Computed values

| Compound | Method | Remark | Valence offset (film less substrate) [eV] | Conduction offset (film less substrate) [eV] |
|---|---|---|---|---|
| AgGaTe2(110) on cubic CdSe(110) | r²SCAN+rVV10 | not checked against measurements | 0.91 | 0.60 |
| tetragonal HfO2(101) on RbSmO2(0001) | r²SCAN+rVV10 with HSE06 band edges | 4f levels left out | -5.25 | -3.83 |
| ZrSiO4(110) on Ba5Sb4(001) | r²SCAN+rVV10 with HSE06 band edges | - | -5.38 | 0.40 |
| CoAl2O4(100) on Ba2SnO4(001) | r²SCAN+rVV10 with HSE06 band edges | - | -1.03 | -0.37 |